Computed values

We ran r²SCAN on migration of the Mn interstitial in polar orthorhombic HfO<sub>2</sub> (space group Pca2<sub>1</sub>) (path: the lowest for long-range travel along one line, charge +3) (remark: depends on the cell's size; the supercell may bias an open shell's anisotropy; not checked against measurements) and found that its lowest principal value of the elastic dipole difference, saddle point minus orientation-averaged ground state (positive = expansive) is -9.8 eV, its middle eigenvalue of ΔP = P<sub>saddle</sub> − ⟨P<sub>ground</sub> state⟩, with ⟨ ⟩ the average over orientations (positive for lattice expansion) is 4.0 eV and its maximum eigenvalue of the elastic dipole difference P<sub>saddle</sub> − ⟨P<sub>gs</sub>⟩, with ⟨ ⟩ the average over orientations (positive = expansive) is 33.3 eV.

When the gas-phase RuF₅···AlCl₃ adduct formed prior to ligand exchange to RuClF₄ and AlCl₂F (quartet) is calculated with PW6B95-D3(BJ)//ωB97X-D3(BJ) (remark: not checked against measurements; spin-contaminated), the enthalpy change from the free reactants at 298 K is -110.0 kJ mol⁻¹.

When gaseous GeEt2Cl2 (name: dichlorodiethylgermane) is calculated with binary-encounter-Bethe (BEB) theory on Hartree-Fock orbitals with an ωB97M-V threshold (remark: not checked against measurements), the total electron-impact ionization cross section Q<sub>ion</sub>(100 eV) is 19.2 Å², the total electron-impact ionization cross section Q<sub>ion</sub>(200 eV) is 14.9 Å², the total electron-impact ionization cross section Q<sub>ion</sub>(500 eV) is 8.61 Å² and the total electron-impact ionization cross section Q<sub>ion</sub>(1000 eV) is 5.18 Å².

We ran rev-vdW-DF2 on the reaction AlI<sub>3</sub>* + CoCl<sub>2</sub>* → AlClI<sub>3</sub>* + CoCl* on the Al/Co-terminated CoAl(110) surface (remark: this method puts whole depositions too far uphill; an adsorbate has partly split; the program warned about an electronic state) and found that its reaction energy at infinite separation of the adsorbed species is 0.51 eV.

When a single gas-phase pair of neutral Sc and Ag atoms (lowest electronic state found) is calculated with scalar-relativistic r2SCAN, the highest occupied one-electron energy level at an internuclear separation of 1.2 Å is -3.83 eV, the highest occupied one-electron energy level at an internuclear separation of 1.3 Å is -3.35 eV, the highest occupied one-electron energy level at an internuclear separation of 1.4 Å is -3.19 eV, the highest occupied one-electron energy level at an internuclear separation of 1.5 Å is -3.25 eV, the highest occupied one-electron energy level at an internuclear separation of 1.6 Å is -3.27 eV and the highest occupied one-electron energy level at an internuclear separation of 1.8 Å is -3.28 eV.

When a Zn atom (bonded to 4 O; 2.40 Å from the defect) at interstitial H (charge +1; as a hydroxyl; nearest metals Zn at 2.4 Å, Zn at 2.4 Å, Zn at 2.5 Å, Ga at 2.6 Å and Ga at 2.7 Å) in amorphous Ga-Zn mixed oxide with a molar Ga-to-Zn ratio of 1:1 is calculated with r²SCAN (remark: such values missed their lab check; a learned potential made the glass; includes a lasting rearrangement of the glass), the QCC C_Q for Zn-67 is -14.9 MHz and the quadrupole asymmetry parameter η is 0.48.

We ran ωB97M-V//PBE0-D3(BJ) on the gas-phase reaction InCp + HF → InF + CpH (remark: not checked against measurements; the barrier from the reactants' complex may be much higher) and found that its single-step enthalpy barrier at 298 K from separated reactants is 23.8 kJ mol⁻¹, its Δ‡G (one step, 298 K, 1 bar, from separated reactants) is 61 kJ mol⁻¹, its Δ‡G (one step, 500 K, 1 bar, from separated reactants) is 88 kJ mol⁻¹ and its Δ‡G (one step, 700 K, 1 bar, from separated reactants) is 115 kJ mol⁻¹.

When a B atom (bonded to 3 Br, and to O of the surface) of intact adsorbed BBr3 on (0001)-oriented α-Al<sub>2</sub>O<sub>3</sub> with its surface hydroxylated to 15.3 bridging OH per nm² (coverage 0.73 per nm²) is calculated with PBEsol ΔSCF on r2SCAN+rVV10 geometries (remark: not checked against measurements; a bond of the surface opens), the B 1s chemical shift referenced to the boron atom bonded to 3 Br in the free BBr<sub>3</sub> molecule is -2.32 eV.